According to transition-state theory on RPBE, W/Al(111) (single adatom, 3% biaxial compression) (remark: not checked against measurements; the adatom is metastable, as it's lower once it enters or rearranges the surface; the prefactor is assumed, and may be tenfold off) has a hop frequency per pathway in the easiest direction at 25 °C of 14000 s⁻¹, a hop frequency per pathway in the easiest direction at 100 °C of 980000 s⁻¹, a hop frequency per pathway in the easiest direction at 250 °C of 1.3e+08 s⁻¹ and a hop frequency per pathway in the easiest direction at 400 °C of 2.1e+09 s⁻¹.